DFT results

Ba2NbSnO6 in P4/mmm, +1.6% biaxial strain in the (110) plane | DFT-PBE (remark: doubtful) | DOS near E_F (about ±0.2 eV): 0.112 states/eV per atom
rock-salt LaP in Fm-3m, +1.5% biaxial strain in the (001) plane | PBEsol+SOC (remark: doubtful) | DOS near E_F (about ±0.2 eV): 0.104 states/eV per atom
TaWCo4 in F-43m, moments aligned ferromagnetically | PW91 | DOS near E_F (about ±0.2 eV): 1.629 states/eV per atom | DOS spin polarization near E_F: -18.70 % | largest local magnetic moment (spin contribution): 0.375 μ_B
TiSnSSe3, two-dimensional crystal, uniaxial strain of +3% parallel to the shortest primitive vector, no Poisson relaxation | DFT-r2SCAN | DOS near E_F (about ±0.2 eV): 0.179 states/eV per atom | ΔE vs. the undeformed cell: 5.826 meV per atom | σ_2D (uniaxial, tensile positive): 1.633 N/m
Zn2Ge in Fm-3m | DFT (LDA) | DOS near E_F (about ±0.2 eV): 0.203 states/eV per atom | ⟨v_F⟩: 10.69 10⁵ m/s | G_Hill: 13.25 GPa | Young's modulus (Voigt–Reuss–Hill average): 37.63 GPa | C11: 89.10 GPa | C12: 72.55 GPa
SnSi4C2Ge3 in Cm, uniaxial strain ∥ [001]: +1% | DFT-PBEsol | DOS near E_F (about ±0.2 eV): 0.069 states/eV per atom | ΔE vs. the undeformed cell: 1.163 meV per atom | tension-positive uniaxial stress: 2.192 GPa
HfTaSi2 in R-3m, uniaxial strain ∥ [11-20]: +2% | LAK | DOS near E_F (about ±0.2 eV): 0.476 states/eV per atom | ⟨v_F⟩: 5.153 10⁵ m/s | ΔE vs. the undeformed cell: 2.945 meV per atom | tension-positive uniaxial stress: 2.621 GPa
Li2InSn in Fm-3m, at 2 GPa | WC (remark: doubtful) | DOS near E_F (about ±0.2 eV): 0.271 states/eV per atom | ⟨v_F⟩: 11.53 10⁵ m/s
TaVC2 in P63mc, at 5 GPa | optB88-vdW | DOS near E_F (about ±0.2 eV): 0.621 states/eV per atom
Ag4CuNiSn2 in Pm | DFT-r2SCAN | DOS near E_F (about ±0.2 eV): 0.378 states/eV per atom
PtPd2NiGe4 in Pm, under biaxial strain of -0.75% in the (001) plane | RPBE | DOS near E_F (about ±0.2 eV): 0.339 states/eV per atom
PdCo2Ni in P21/m | rSCAN | DOS near E_F (about ±0.2 eV): 0.769 states/eV per atom | DOS spin polarization near E_F: -64.91 % | largest local magnetic moment (spin contribution): 1.939 μ_B
K2InAs in P63/mmc, same cell size and shape as K2NaAs | DFT-PBEsol | DOS near E_F (about ±0.2 eV): 0.407 states/eV per atom
NbMo in Cmmm | DFT-PBE | DOS near E_F (about ±0.2 eV): 0.648 states/eV per atom | ⟨v_F⟩: 7.403 10⁵ m/s
Sn3CuO4 in P4mm | DFT (LDA) | DOS near E_F (about ±0.2 eV): 0.347 states/eV per atom | largest local magnetic moment (spin contribution): 0.000 μ_B
Au7Cu3 in C2 | PBE+D3(BJ) (remark: doubtful: the k-mesh, or the interpolation on it, may be too coarse) | DOS near E_F (about ±0.2 eV): 0.319 states/eV per atom